Computed values

monoclinic HfZrCl₈ [P2, No. 3], +0.5% equibiaxial strain in (001); PBE+D3(BJ); largest Zr–ligand distance in the first coordination shell 2.680 angstrom; strain perpendicular to the (001) plane -0.188 %
orthorhombic PbZrO₃ [Pnma, No. 62]; DFT (PBEsol); largest Zr–ligand distance in the first coordination shell 2.102 angstrom
HfZr3N4 [C2/m], +1.6% uniaxial strain along [010]; DFT (r2SCAN); largest Zr–ligand distance in the first coordination shell 2.332 angstrom; mean ε_trans -0.432 %
ZrTiN2O [Cm], +1.6% uniaxial strain along [100]; DFT (PBEsol); largest Zr–ligand distance in the first coordination shell 2.545 angstrom; mean ε_trans -0.578 %
HfZrO4 [Pmmn]; DFT (PBEsol); largest Zr–ligand distance in the first coordination shell 2.073 angstrom
orthorhombic ZrW₂TiSi₄ [Pmm2, No. 25], +1% equibiaxial strain in (100); DFT (LDA); largest Zr–ligand distance in the first coordination shell 2.981 angstrom; strain perpendicular to the (100) plane -0.948 %
monoclinic Hf₂ZrWC₄ [C2/m, No. 12], -0.5% equibiaxial strain in (100); DFT (r2SCAN); largest Zr–ligand distance in the first coordination shell 2.300 angstrom; strain perpendicular to the (100) plane 0.301 %
monoclinic ZrCl₄ [P2/c, No. 13], +2.4% equibiaxial strain in (010); PBE+D3(BJ); largest Zr–ligand distance in the first coordination shell 2.673 angstrom; strain perpendicular to the (010) plane -1.589 %
monoclinic BaZrFe₄P₄ [C2/m, No. 12], +0.8% equibiaxial strain in (100); DFT (PBE); largest Zr–ligand distance in the first coordination shell 3.119 angstrom; strain perpendicular to the (100) plane -1.234 %
ZrTiGe2Si2 [P2], +0.5% biaxial strain in the (001) plane; DFT (r2SCAN); largest Zr–ligand distance in the first coordination shell 3.379 angstrom; strain perpendicular to the (001) plane -0.193 %
HfZr3O8 [Pm], +2.4% biaxial strain in the (001) plane; DFT (PBEsol); largest Zr–ligand distance in the first coordination shell 2.271 angstrom; strain perpendicular to the (001) plane -2.238 %
orthorhombic ZrTi₂VSi₄ [Pmm2, No. 25], under an applied pressure of 8 GPa; DFT (PBEsol); largest Zr–ligand distance in the first coordination shell 2.949 angstrom; volume change -5.396 %